Computed values

- beta-PbF2 (111), reaction Pb* + F* + C2H6(g) → Pb(C2H5)* + HF(g) at a top Pb atom (originally bonded to 7 F), 1.35 nm² surface cell: r2SCAN+rVV10 (remark: not checked against measurements; may include a rearrangement of the surface) reaction energy of the ligand's uptake 2.24 eV
- ZnEt2 adsorbed on GaAs(100)-(2×2), ending in As dimers with one H each, molecular adsorbate, areal density 0.78 nm⁻²: RPBE-D3//r2SCAN+rVV10 (remark: not checked against measurements) electronic adsorption energy ΔE_ads, exothermic negative -0.72 eV
- a-SiO2 with 4.1 surface OH sites per nm², gain peak (mostly the umbrella of CH3 bonded to Si) in the infrared difference spectrum (after less before, reacting groups only, field normal to the surface, 20 cm-1 line width) of the step O-H* + SiMe3(OEt) → O-SiMe2(OEt)* + CH4, cell area 1.5 nm²: r2SCAN+rVV10 (remark: not checked against measurements; one small patch, and a learned potential made the glass; the product may have lower forms) IR intensity increase ΔI per cell, as one line of the same peak height 27 km/mol
- rhombohedral YOF (R-3m), Au on Y's site, with the pure elements as reservoirs: rev-vdW-DF2 with HSE06 band edges (remark: not checked against measurements) defect formation enthalpy with the Fermi energy at midgap 10.38 eV, stable charge state q at midgap EF -2 e